Within DFT (r2SCAN), GePoO4 (I41/a) is found to have a volume of 12 Å³ per atom. Na3Pd (Pnma) was studied in r²SCAN, from the optical spectrum, where its plasma energy of the free electrons equals 3.85 eV. PbTbF5 (P3m1) was studied in DD-r²SCANH (remark: 4f levels left out), where its theoretical band gap equals 7.0 eV. Within DFT (r2SCAN), Ho2Ir (Pnma) is found to have a spin polarisation of the current, negative for the minority spin of 0.00 %, a lowest plasma frequency of any direction of 2.04 eV, a highest plasma frequency of any direction of 3.71 eV, a resistivity times mean free path of 18.9 10⁻¹⁶ Ω m², a resistivity times mean free path, along the best axis of 11.6 10⁻¹⁶ Ω m² and a resistivity times mean free path, along the worst axis of 35.1 10⁻¹⁶ Ω m². Within DFT (r2SCAN), the PtVB5As2P4O26 (001) surface (P2) is found to have a surface energy of 0.7 J/m². Within DFT (r2SCAN), Mn3Fe2As2S (I4/mmm) is found to have a shear modulus of 47 GPa and a Young's modulus of 121 GPa. Within DFT (r2SCAN), Li2ZnGa (P-43m) is found to have a contrast of the reflectance between polarisations at 633 nm of 0 points. Within DFT (r2SCAN), NiSi3P4 (I-42m) is found to have an energy of formation of -0.3 eV per atom. Hf2CBr2 (P-3m1) was studied in r²SCAN+D4, where its theoretical band gap equals 0.0 eV. Mo3Te2Se4 (C2/c) (temperature: 900, bands: hse06, carriers: electrons, doping: 19) was studied in AMSET without the carriers' screening of phonons (r²SCAN's bands fitted to HSE06's, with spin-orbit coupling), where its Seebeck coefficient with 10¹⁹ electrons per cm³ at 900 K by AMSET equals -519 μV/K. Within r²SCAN+DMFT at 600 K with no U on the anions, paramagnetic, at long wavelengths, Ni2SiO4 (Pnma) is found to have a long-wave refractive index by DMFT of 1.77. Measurements on it find a refractive index of 2.019 (orthorhombic, at 589 nm, greatest principal value). Within DFT (PBEsol), LiIr2As (Fm-3m) is found to have an energy of formation of -0.2 eV per atom. Within DFT (r2SCAN), Ca4InO5 (I4/m) is found to have a contrast of the reflectance between polarisations at 633 nm of 9 points, a mean ε2 of the transitions between bands from 800 to 2500 nm of 0.0, a mean absorption of a small sphere in water from 700 to 1350 nm of 15.1 μm² per μm³ and a mean absorption of a small sphere in water from 400 to 700 nm of 1.1 μm² per μm³. TcNi (Pmma) was studied in DFT (r2SCAN), where its density equals 10.61 g/cm³, its energy above competing phases equals 51 meV/atom, its cohesive energy equals 5.48 eV/atom and its states at Fermi level equals 1.00 per eV per atom. BaSi2PN5 (P212121) was studied in r²SCAN+rVV10, where its volume equals 12 Å³ per atom. Within DFT (r2SCAN), Sc6ZrTe9 (P-31m) is found to have a shear modulus of 32 GPa and a Young's modulus of 79 GPa. ZrSiTe (P4/nmm) (spin-orbit: if heavy) was studied in Ziman's formula (on r²SCAN's electron-phonon coupling, with PBEsol's spin-orbit correction), where its rise of the phonon-limited resistivity with temperature at 300 K in r2SCAN, with any correction for spin-orbit coupling equals 0.394 % per K. Within HSE06 with spin-orbit coupling where it matters, over all directions, Ba3MgCd5As6 (I-4m2) (carriers: both) is found to have a mean electron mass of 0.31 electron masses. TlHg3Cd3SnAs3Se12 (R3) (temperature: 300) was studied in Boltzmann equation in r²SCAN+rVV10, where its mean width of the phonons, as a share of their frequency, in r2SCAN with dispersion forces at 300 K equals 5.3 % and its share of the lattice thermal conductivity that is tunnelling between modes in r2SCAN with dispersion forces at 300 K equals 54 %. Cu3Au-type TaIr3 was studied in DFT (r2SCAN), where its energy of formation equals -0.8 eV per atom. Within r²SCAN+rVV10, the Li2BeSnTe4 (102) surface (I-42m) is found to have a surface energy of 0.5 J/m². Pd2AgSi3Sb2P6 (I-42m) was studied in DFT (PBEsol), where its volume equals 19 Å³ per atom. Sc6O5 (C2/m) was studied in DFT (PBEsol), where its shear modulus equals 93 GPa and its Young's modulus equals 236 GPa. Within DFT (r2SCAN), Li4VO4F (Cc) is found to have a density of 2.44 g/cm³, an energy above competing phases of 41 meV/atom and a cohesive energy of 4.96 eV/atom.